Mn2NiAu3 (space group No. 65), lattice parameters set to Mn2PdAu3 values by GGA-PBEsol => mean density of states in a window of roughly ±0.4 eV centred on E_F 0.590 states/eV per atom, largest on-site spin moment 3.869 μ_B